| formula | space group | system | theory | Seebeck coefficient with 10¹⁹ holes per cm³ at 900 K from the bands alone [μV/K] | conductivity mass with 10¹⁹ holes per cm³ at 900 K [mₑ] | complexity factor with 10¹⁹ holes per cm³ at 900 K | peak power factor with holes at 900 K for 10 fs [μW/(cm K²)] | peak power factor with holes at 900 K for 10 fs along the best axis [μW/(cm K²)] | ratio of the best axis's peak power factor with holes at 900 K to the worst axis's at that doping |
|---|---|---|---|---|---|---|---|---|---|
| In3GaN4 | Cm | temperature: 900, bands: hse06, doping: 19 | Boltzmann transport at a constant relaxation time (r2SCAN's bands fitted to HSE06's, with spin-orbit coupling) | 556 | 1.54 | 2.1 | 59.3 | 63.1 | 1.2 |
| La3Au3Sb4 | I-43d | temperature: 900, bands: hse06, doping: 19 | Boltzmann transport at a constant relaxation time (r2SCAN's bands fitted to HSE06's, with spin-orbit coupling) | 451 | 1.41 | 1.5 | 31.6 | 31.6 | 1.0 |
| Ba3W2O9 | R-3c | temperature: 900, bands: hse06, doping: 19 | Boltzmann transport at a constant relaxation time (r2SCAN's bands fitted to HSE06's, with spin-orbit coupling) | 588 | 12.4 | 0.1 | 7.2 | 9.9 | 1.7 |
| Ba4ZrO6 | R-3c | temperature: 900, bands: hse06, doping: 19 | Boltzmann transport at a constant relaxation time (r2SCAN's bands fitted to HSE06's, with spin-orbit coupling) | 557 | 5.29 | 0.3 | 13.4 | 24.3 | 3.1 |